{"formula": "amorphous InGaZnO4 of low density (5.24 g/cm³)", "case": "O atom (neighbours Ga at 1.86 Å (which has 3 O), Zn at 2.06 Å (5 O), Zn at 2.16 Å (4 O), In at 2.19 Å (5 O); 2.7 Å from the defect) at interstitial H (charge -1; as H on metal; nearest metals Ga at 1.6 Å, Ga at 2.5 Å, In at 2.7 Å, Ga at 3.2 Å and Ga at 3.8 Å)", "xc": "HSE06 ΔSCF on r2SCAN geometries", "remark": "not checked against measurements; a learned potential made the glass; usually not the lowest form at this charge; without the cell's charged background, about 0.2 eV higher per unit of positive charge", "O 1s chemical shift in binding energy, referenced to the average of all O sites in the defect-free film [eV]": -0.77}